Computed values

Calculations on the point defect Au<sub>Sn</sub> in alpha-SnO (chemical potentials referenced to the elemental phases) with r2SCAN+rVV10 with HSE06 band edges (remark: an unsure finite-size correction; not converged with the cell's size; not checked against measurements) yield a formation energy (E<sub>F</sub> = E<sub>g</sub>/2) of 2.61 eV and a most stable charge state with the Fermi level at midgap of -1 e.

With r2SCAN with HSE06 band edges, we obtain for the point defect P<sub>i</sub> in ordered In<sub>0.125</sub>Al<sub>0.875</sub>N (space group No. 8) (ordered alloy, chemical potentials referenced to the elemental phases) (remark: a lower state may be missing; not checked against measurements) a formation energy (E<sub>F</sub> = E<sub>g</sub>/2) of 6.03 eV and a most stable charge state with the Fermi level at midgap of 1 e.

Calculations on the point defect Ti<sub>i</sub> in InN (chemical potentials referenced to the elemental phases) with r2SCAN with HSE06 band edges (remark: an unsure finite-size correction; a lower state may be missing; not checked against measurements) yield a formation energy (E<sub>F</sub> = E<sub>g</sub>/2) of -2.45 eV and a most stable charge state with the Fermi level at midgap of 4 e.

With rev-vdW-DF2 with HSE06 band edges, we obtain for the point defect Sn<sub>Hf</sub> in CdI2-type HfS<sub>2</sub> (chemical potentials referenced to the elemental phases) (remark: not checked against measurements) a formation energy (E<sub>F</sub> = E<sub>g</sub>/2) of 4.07 eV and a most stable charge state with the Fermi level at midgap of 0.00 e.

With rev-vdW-DF2 with HSE06 band edges, we obtain for the point defect Zn<sub>Li</sub> in ferroelectric NbLiO<sub>3</sub> (space group No. 161) (chemical potentials referenced to the elemental phases) (remark: not checked against measurements) a formation energy (E<sub>F</sub> = E<sub>g</sub>/2) of 1.12 eV and a most stable charge state with the Fermi level at midgap of 1 e.

With HSE06, we obtain for the point defect Ta<sub>Si</sub> in 4H-SiC (space group No. 186) (site 2a, first shell 4 × C at 1.88 Å on average, μ<sub>i</sub> = μ<sub>i</sub>(elemental)) (remark: a lower state may be missing; a hybrid suits this metal reservoir poorly; not checked against measurements) a formation energy (E<sub>F</sub> = E<sub>g</sub>/2) of 2.46 eV, a most stable charge state with the Fermi level at midgap of 1 e, a formation energy at the VBM for charge state +1 of 0.89 eV, a formation energy at the VBM for charge state 0 of 3.40 eV and a formation energy at the VBM for charge state -1 of 6.51 eV.

Calculations on the point defect K<sub>In</sub> in GaInZnO<sub>4</sub> (space group No. 160) (chemical potentials referenced to the elemental phases) with HSE06 (remark: not checked against measurements) yield a formation energy (E<sub>F</sub> = E<sub>g</sub>/2) of 4.71 eV, a most stable charge state with the Fermi level at midgap of -2 e, a formation energy at the VBM for charge state 0 of 6.54 eV, a formation energy at the VBM for charge state -1 of 6.76 eV and a formation energy at the VBM for charge state -2 of 7.75 eV.

With r2SCAN with HSE06 band edges, we obtain for the point defect Hf<sub>Zn</sub> in SnZn<sub>2</sub>O<sub>4</sub> (space group No. 91) (site 4a, first shell 6 × O at 2.13 Å on average, μ<sub>i</sub> = μ<sub>i</sub>(elemental)) (remark: not checked against measurements) a formation energy (E<sub>F</sub> = E<sub>g</sub>/2) of -6.48 eV and a most stable charge state with the Fermi level at midgap of 2 e.

With r2SCAN with HSE06 band edges, we obtain for Bi on Si's site in β-MoSi2 (space group P6222) (with the pure elements as reservoirs) (remark: an unsure finite-size correction; not checked against measurements) a formation energy (E<sub>F</sub> = E<sub>g</sub>/2) of 4.82 eV and a most stable charge state with the Fermi level at midgap of 1 e.

With r2SCAN+rVV10 with HSE06 band edges, we obtain for the point defect Ga<sub>Al</sub> in ordered In<sub>0.75</sub>Al<sub>0.25</sub>As (space group No. 215) (ordered alloy, chemical potentials referenced to the elemental phases) (remark: not checked against measurements) a formation energy (E<sub>F</sub> = E<sub>g</sub>/2) of 0.39 eV and a most stable charge state with the Fermi level at midgap of 0.00 e.

Calculations on Ti on Y's site in rhombohedral YOF (space group R-3m) (with the pure elements as reservoirs) with HSE06 (remark: a hybrid suits this metal reservoir poorly; not checked against measurements) yield a formation energy (E<sub>F</sub> = E<sub>g</sub>/2) of 1.98 eV, a most stable charge state with the Fermi level at midgap of 1 e, a formation energy at the VBM for charge state +1 of -1.34 eV, a formation energy at the VBM for charge state 0 of 2.75 eV and a formation energy at the VBM for charge state -1 of 7.86 eV.

Calculations on the point defect Pd<sub>i</sub> in cubic Y<sub>2</sub>O<sub>3</sub> (space group No. 206) (chemical potentials referenced to the elemental phases) with HSE06 (remark: a lower state may be missing; a hybrid suits this metal reservoir poorly; not checked against measurements) yield a formation energy (E<sub>F</sub> = E<sub>g</sub>/2) of 3.37 eV, a most stable charge state with the Fermi level at midgap of 1 e, a formation energy at the VBM for charge state +4 of -3.31 eV, a formation energy at the VBM for charge state +3 of -2.56 eV, a formation energy at the VBM for charge state +2 of -1.49 eV and a formation energy at the VBM for charge state +1 of 0.54 eV.

Calculations on the point defect Co<sub>Mg</sub> in Al<sub>2</sub>MgO<sub>4</sub> spinel (space group No. 227) (chemical potentials referenced to the elemental phases) with rev-vdW-DF2 with HSE06 band edges (remark: not checked against measurements) yield a formation energy (E<sub>F</sub> = E<sub>g</sub>/2) of 4.43 eV and a most stable charge state with the Fermi level at midgap of 0.00 e.

With r2SCAN+rVV10 with HSE06 band edges, we obtain for Ru on W's site in 2H-WSe2 (space group P63/mmc) (with the pure elements as reservoirs) (remark: not checked against measurements) a formation energy (E<sub>F</sub> = E<sub>g</sub>/2) of 2.03 eV and a most stable charge state with the Fermi level at midgap of 0.00 e.

Calculations on the point defect P<sub>B</sub> in h-BN (chemical potentials referenced to the elemental phases) with r2SCAN+rVV10 with HSE06 band edges (remark: not checked against measurements) yield a formation energy (E<sub>F</sub> = E<sub>g</sub>/2) of 3.74 eV and a most stable charge state with the Fermi level at midgap of 0.00 e.

Calculations on the point defect Si<sub>i</sub> in InP (chemical potentials referenced to the elemental phases) with r2SCAN+rVV10 with HSE06 band edges (remark: a lower state may be missing; not checked against measurements) yield a formation energy (E<sub>F</sub> = E<sub>g</sub>/2) of 2.88 eV and a most stable charge state with the Fermi level at midgap of 2 e.

Calculations on the point defect Pb<sub>W</sub> in 2H-WS<sub>2</sub> (chemical potentials referenced to the elemental phases) with rev-vdW-DF2 with HSE06 band edges (remark: not checked against measurements) yield a formation energy (E<sub>F</sub> = E<sub>g</sub>/2) of 6.38 eV and a most stable charge state with the Fermi level at midgap of -1 e.

Calculations on interstitial Mg in B-Ta2O5 (space group C2/c) (with the pure elements as reservoirs) with r2SCAN with HSE06 band edges (remark: a lower state may be missing; not checked against measurements) yield a formation energy (E<sub>F</sub> = E<sub>g</sub>/2) of -4.54 eV and a most stable charge state with the Fermi level at midgap of 2 e.

Calculations on the point defect Ar<sub>i</sub> in ferroelectric orthorhombic ZrO<sub>2</sub> (chemical potentials referenced to the elemental phases) with r2SCAN with HSE06 band edges (remark: a lower state may be missing; not checked against measurements) yield a formation energy (E<sub>F</sub> = E<sub>g</sub>/2) of 6.87 eV and a most stable charge state with the Fermi level at midgap of 0.00 e.

With HSE06, we obtain for the point defect As<sub>i</sub> in GaP (chemical potentials referenced to the elemental phases) (remark: a lower state may be missing; not checked against measurements) a formation energy (E<sub>F</sub> = E<sub>g</sub>/2) of 4.37 eV, a most stable charge state with the Fermi level at midgap of 0.00 e, a formation energy at the VBM for charge state 0 of 4.37 eV and a formation energy at the VBM for charge state -1 of 5.72 eV.

With r2SCAN with HSE06 band edges, we obtain for the point defect Si<sub>i</sub> in B-Nb<sub>2</sub>O<sub>5</sub> (chemical potentials referenced to the elemental phases) (remark: a lower state may be missing; not checked against measurements) a formation energy (E<sub>F</sub> = E<sub>g</sub>/2) of -6.38 eV and a most stable charge state with the Fermi level at midgap of 4 e.

Calculations on the point defect Zn<sub>i</sub> in CuAu-ordered Ga<sub>0.5</sub>Al<sub>0.5</sub>As (ordered alloy, chemical potentials referenced to the elemental phases) with HSE06 (remark: a lower state may be missing; not checked against measurements) yield a formation energy (E<sub>F</sub> = E<sub>g</sub>/2) of 2.24 eV, a most stable charge state with the Fermi level at midgap of 2 e, a formation energy at the VBM for charge state +2 of 0.40 eV, a formation energy at the VBM for charge state +1 of 1.49 eV and a formation energy at the VBM for charge state 0 of 2.78 eV.

Calculations on the point defect Ag<sub>Al</sub> in AlN (chemical potentials referenced to the elemental phases) with HSE06 (remark: not checked against measurements) yield a formation energy (E<sub>F</sub> = E<sub>g</sub>/2) of 7.19 eV, a most stable charge state with the Fermi level at midgap of -2 e, a formation energy at the VBM for charge state +1 of 7.64 eV, a formation energy at the VBM for charge state 0 of 8.65 eV, a formation energy at the VBM for charge state -1 of 10.31 eV and a formation energy at the VBM for charge state -2 of 12.79 eV.

Calculations on the point defect Fe<sub>Ti</sub> in tetragonal TiPbO<sub>3</sub> (space group No. 99) (chemical potentials referenced to the elemental phases) with rev-vdW-DF2 with HSE06 band edges (remark: not checked against measurements) yield a formation energy (E<sub>F</sub> = E<sub>g</sub>/2) of 5.59 eV and a most stable charge state with the Fermi level at midgap of -1 e.